Computed values

transition-state theory on r²SCAN+rVV10 (no better than guessing on published processes) predicts that the initial uptake of trichloro(cyclopentadienyl)hafnium after the inhibitor bis(dimethylamino)dimethylsilane (100 Pa; a full layer wherever it stays) on uncovered W(110) vs. NH₂/NH-terminated amorphous Si₃N₄ (4.3 and 4.3 per nm² respectively) (partial pressure of the precursor: 10 Pa) (remark: this method missed its lab check on sticking probabilities; first steps on ideal surfaces, not a film's selectivity; one patch of a glass that a learned potential made; the limits are for a further step that takes 1 s or no time; the slab has a lower form; this approach missed its lab check on selectivity; uptake on W(110) may be too high) has a lower bound on log10 of the ratio of uptake rates, W(110) to Si₃N₄, at 150 °C of -15.2 and a maximum log10 ratio of uptake rates, W(110) over Si₃N₄, at 150 °C (upper bound) of -14.2.